Computed values

diaboleite (Pb2Cu(OH)4Cl2) | r2SCAN+U+rVV10 | nearest neighbours (O–H): 0.97 Å | nearest neighbours (Cu–O): 1.97 Å | nearest neighbours (H–Cl): 2.33 Å | nearest neighbours (Pb–O): 2.45 Å | nearest neighbours (Cu–Cl): 2.50 Å